Computed values

According to r2SCAN meta-GGA, trigonal TaGa5La3O14 (No. 150) has a lanthanum 5d density of states at the Fermi energy per eV per lanthanum atom of 0.041, a lanthanum 4f density of states at the Fermi energy per eV per lanthanum atom of 0.093, a gallium 4s density of states at the Fermi energy per eV per gallium atom of 0.099, a gallium 4p density of states at the Fermi energy per eV per gallium atom of 0.024, a tantalum 5d density of states at the Fermi energy per eV per tantalum atom of 1.84 and an oxygen 2p density of states at the Fermi energy per eV per oxygen atom of 0.025.
At the r2SCAN meta-GGA level, tetragonal AlNi9Si2 (No. 123) shows a stiffness matrix element C11 of 336 GPa, a stiffness matrix element C12 of 171 GPa, a stiffness matrix element C13 of 173 GPa, a stiffness matrix element C33 of 336 GPa, a stiffness matrix element C44 of 145 GPa and a stiffness matrix element C66 of 146 GPa.